Computed values

Compound  Symmetry  Case  Method  Remark  Result  measured
MgAg2SnS4  P-42m, No. 111  selenium substitutional on sulfur, sublattice concentration 1/16  r2SCAN  -  calculated width of the largest electronic gap close to EF 0.892 eV; calculated gap between the highest occupied and lowest unoccupied levels 0.892 eV  -
HfZrS2Se2  P3m1, No. 156  chlorine substitutional on sulfur (site 3 of 4), sublattice concentration 1/12  rVV10  doubtful: the moment doesn't fit the electron count, so bands are partly filled on this k-mesh  calculated width of the largest electronic gap close to EF 0.329 eV; calculated gap between the highest occupied and lowest unoccupied levels 0.000 eV  -
Sc2CoSnO6  R3, No. 146  nitrogen substitutional on oxygen (site 1 of 2), sublattice concentration 1/24  r2SCAN+rVV10  -  calculated width of the largest electronic gap close to EF 0.940 eV; calculated gap between the highest occupied and lowest unoccupied levels 0.426 eV  -
β-V2O5  P21/m, No. 11  scandium substitutional on vanadium (4-fold site), sublattice concentration 1/8  GW (G0W0 from r2SCAN)  doubtful  calculated width of the largest electronic gap close to EF 0.761 eV  undoped V2O5 (Pmmn): band gap 2.1 eV